{"compound": "SnPbNa₂F₆", "space_group": "R3", "method": "r2SCAN shifted to the HSE06 gap", "energy at which direct absorption first reaches 1 per micrometre [eV]": 4.90, "calculated blueshift of the absorption onset from the bandgap [eV]": 0.00, "energy at which direct absorption first reaches 10 per micrometre [eV]": 5.18, "direct optical absorption coefficient α at λ = 589 nm [per μm]": 0.00, "limiting efficiency of a 0.5-micrometre-thick solar cell based on the direct absorption spectrum [%]": 0.0}
{"compound": "VTl₂F₆", "space_group": "Immm", "method": "r2SCAN+U shifted to the HSE06 gap", "energy at which direct absorption first reaches 1 per micrometre [eV]": 3.27, "calculated blueshift of the absorption onset from the bandgap [eV]": 0.25, "energy at which direct absorption first reaches 10 per micrometre [eV]": 4.91, "direct optical absorption coefficient α at λ = 589 nm [per μm]": 0.00, "limiting efficiency of a 0.5-micrometre-thick solar cell based on the direct absorption spectrum [%]": 0.5}
{"compound": "Ca4TiSn3Si4O20", "space_group": "P-1", "method": "r2SCAN shifted to the HSE06 gap", "energy at which direct absorption first reaches 1 per micrometre [eV]": 5.43, "calculated blueshift of the absorption onset from the bandgap [eV]": 0.28, "energy at which direct absorption first reaches 10 per micrometre [eV]": 5.59, "direct optical absorption coefficient α at λ = 589 nm [per μm]": 0.00, "limiting efficiency of a 0.5-micrometre-thick solar cell based on the direct absorption spectrum [%]": 0.0}
{"compound": "C4H10BN3", "space_group": "P21/c", "method": "r2SCAN+rVV10 shifted to the HSE06 gap", "energy at which direct absorption first reaches 1 per micrometre [eV]": 6.21, "calculated blueshift of the absorption onset from the bandgap [eV]": 0.09, "energy at which direct absorption first reaches 10 per micrometre [eV]": 6.28, "direct optical absorption coefficient α at λ = 589 nm [per μm]": 0.00, "limiting efficiency of a 0.5-micrometre-thick solar cell based on the direct absorption spectrum [%]": 0.0}
{"compound": "InMo2O7F", "space_group": "P2/c", "method": "r2SCAN shifted to the HSE06 gap", "energy at which direct absorption first reaches 1 per micrometre [eV]": 4.46, "calculated blueshift of the absorption onset from the bandgap [eV]": 0.60, "energy at which direct absorption first reaches 10 per micrometre [eV]": 4.79, "direct optical absorption coefficient α at λ = 589 nm [per μm]": 0.00, "limiting efficiency of a 0.5-micrometre-thick solar cell based on the direct absorption spectrum [%]": 0.0}
{"compound": "C₁₂H₁₆O₇", "space_group": "P1̄", "method": "r2SCAN+rVV10 shifted to the HSE06 gap", "energy at which direct absorption first reaches 1 per micrometre [eV]": 5.15, "calculated blueshift of the absorption onset from the bandgap [eV]": 0.03, "energy at which direct absorption first reaches 10 per micrometre [eV]": 6.35, "direct optical absorption coefficient α at λ = 589 nm [per μm]": 0.00, "limiting efficiency of a 0.5-micrometre-thick solar cell based on the direct absorption spectrum [%]": 0.0}
{"compound": "YbB₄O₇", "space_group": "Pmn2₁", "method": "r2SCAN shifted to the HSE06 gap with spin–orbit coupling", "energy at which direct absorption first reaches 1 per micrometre [eV]": 4.76, "calculated blueshift of the absorption onset from the bandgap [eV]": 0.42, "energy at which direct absorption first reaches 10 per micrometre [eV]": 5.85, "direct optical absorption coefficient α at λ = 589 nm [per μm]": 0.00, "limiting efficiency of a 0.5-micrometre-thick solar cell based on the direct absorption spectrum [%]": 0.0}
{"compound": "HfNa₃F₇", "space_group": "Cm", "method": "r2SCAN shifted to the HSE06 gap", "energy at which direct absorption first reaches 1 per micrometre [eV]": 9.02, "calculated blueshift of the absorption onset from the bandgap [eV]": 0.50, "energy at which direct absorption first reaches 10 per micrometre [eV]": 9.49, "direct optical absorption coefficient α at λ = 589 nm [per μm]": 0.00, "limiting efficiency of a 0.5-micrometre-thick solar cell based on the direct absorption spectrum [%]": 0.0}